Simulation summary

Within HSE06 on r²SCAN geometries, an O atom (bonded to 1 In, 1 Ga and 2 Zn; 3.03 Å from the defect) at an O vacancy (charge 0; the missing O was bonded to 1 In and 3 Zn; nearest metals Zn at 1.6 Å, Zn at 1.8 Å, In at 1.9 Å, Zn at 2.5 Å and Ga at 3.3 Å) in amorphous InGaZnO4 (remark: such values missed their lab check; a learned potential made the glass) is found to have a ¹⁷O quadrupolar coupling constant C_Q of 3.31 MHz.